{"formula": "beta-silicon nitride", "case": "(0001) slab, 4.4-Å-thick slab", "xc": "HSE06@PBE", "EA [eV]": 4.1, "experimental value": "Si3N4 (amorphous): electron affinity 2 eV"}
{"formula": "hexagonal mercury(II) oxide", "case": "neutral interstitial O (O_i), -0.75% biaxial strain in the (0001) plane, 24-atom supercell", "xc": "PBE+D3(BJ)", "greatest distance moved by any host atom [Å]": 0.712}
{"formula": "ordered W0.5Mo0.5Te2", "sg": "P-6m2", "case": "Sc-for-Mo substitution (Sc_Mo), on 1 of 4 sublattice sites", "xc": "HSE06 hybrid DFT", "remark": "doubtful", "net spin magnetic moment per cell [Bohr magnetons]": 0.002, "highest spin moment of any atom [Bohr magnetons]": 0.000}
{"formula": "ordered Sn0.2Ge0.8S0.2Te0.8", "sg": "Cm", "case": "Br-for-Te substitution (Br_Te) (site 4 of 4), on 1 of 12 sublattice sites", "xc": "DFT (PBE)", "remark": "doubtful: it includes the strain energy of another functional's geometry", "ΔE_sub [eV]": 0.3}
{"formula": "BrCoS", "sg": "Pmmn", "case": "atomically thin sheet, 2 ML", "xc": "vdW-DF-cx", "remark": "doubtful: differences from other cells or methods may come from unequal k-meshes, smearings or other settings", "electronic density of states near the Fermi level (within about 0.2 eV) [states/eV per atom]": 0.328}
{"formula": "ordered In0.4Ga0.2Al0.4P", "sg": "Cm", "case": "neutral antisite In on the Al sublattice (In_Al) (site 1 of 2), 30-site supercell, all Δμ = 0 relative to the elemental phases", "xc": "PET-OMat-S+D3(BJ) (machine-learned potential)", "formation enthalpy [eV]": 0.8}
{"formula": "wurtzite AlN", "sg": "P63mc", "case": "(10-10) surface, 10.8 Å film", "xc": "DFT (PBEsol)", "remark": "doubtful: it includes the strain energy of another functional's geometry", "surface formation energy [J/m²]": 2.3}
{"formula": "SnGeSi2O8", "sg": "P1", "xc": "PBE+D3(BJ)", "calculated energy gap [eV]": 3.2}